Q: What does rVV10 give for WTiMo2Te8 (Pmm2) (external pressure of 1.5 GPa)?
A: The lowest zone-centre optic mode frequency (negative when imaginary) is 26.47 cm^-1.

Q: What does PET-OMat-S (machine-learned potential) give for Ga4NAs3 (Pmm2)?
A: The lowest zone-centre optic mode frequency (negative when imaginary) is 61.25 cm^-1.

Q: What does r2SCAN give for Li4AgAu3O4 (C2/m)?
A: The lowest zone-centre optic mode frequency (negative when imaginary) is 45.95 cm^-1, the mean electronic dielectric constant ε_∞ is 7.297 and the zero-frequency electronic refractive index (directional average) is 2.701.

Q: What does r2SCAN give for eta-AuSn4 (Ccce) (biaxially strained by +1.6% in the (001) plane)?
A: The lowest zone-centre optic mode frequency (negative when imaginary) is 31.69 cm^-1.

Q: What does PBEsol give for Ca2NiPt3 (R-3m)?
A: The lowest zone-centre optic mode frequency (negative when imaginary) is 76.73 cm^-1.

Task: estimate the GFN1-xTB (tight binding) result for 3R-NbSe2 (uniaxially strained by -0.5% along [11-20]) (remark: doubtful: it relaxed to a cell whose proportions differ from the given one's by over 8%).
Answer: lowest zone-centre optic mode frequency (negative when imaginary) 94.70 cm^-1

Task: estimate the PBEsol result for CaPbF6 (R-3) (remark: doubtful: two programs disagree under PBEsol).
Answer: lowest zone-centre optic mode frequency (negative when imaginary) 58.89 cm^-1

Task: estimate the PBEsol result for Au3Cu5 (Cmmm) (biaxially strained by -1.2% in the (001) plane).
Answer: lowest zone-centre optic mode frequency (negative when imaginary) 60.21 cm^-1

Task: estimate the PET-MAD-S 1.6+D3(BJ) (machine-learned potential) result for stannite Cu2HgSiTe4 (I-42m) (+3% biaxial strain in the (110) plane).
Answer: lowest zone-centre optic mode frequency (negative when imaginary) 33.29 cm^-1

Task: estimate the r2SCAN result for SrAg2Ga (R-3m) (+1.6% uniaxial strain along [1-100], other dimensions held).
Answer: lowest zone-centre optic mode frequency (negative when imaginary) 40.86 cm^-1

Q: What does r2SCAN give for La5Nb2O12 (C2/m)?
A: The lowest zone-centre optic mode frequency (negative when imaginary) is 86.18 cm^-1.

Q: What does LDA give for InGa3PSb2As (Pmm2)?
A: The lowest zone-centre optic mode frequency (negative when imaginary) is 52.46 cm^-1.

Q: What does SevenNet-0 (machine-learned potential) give for Sr4ZnIn (P4/mmm) (uniaxially strained by +2.4% along [001])?
A: The lowest zone-centre optic mode frequency (negative when imaginary) is 30.79 cm^-1.

Task: estimate the PBEsol result for KBr3 (P-1).
Answer: lowest zone-centre optic mode frequency (negative when imaginary) 22.46 cm^-1

Task: estimate the r2SCAN result for ordered CaSn0.5Ge0.5S2 (P2/m) (keeping the Ca2SnGeSe4 lattice).
Answer: lowest zone-centre optic mode frequency (negative when imaginary) -117.2 cm^-1

Task: estimate the PET-OMat-S (machine-learned potential) result for ordered In0.5Al0.5P0.75Sb0.25 (R3m) (biaxially strained by +1% in the (11-20) plane).
Answer: lowest zone-centre optic mode frequency (negative when imaginary) 41.31 cm^-1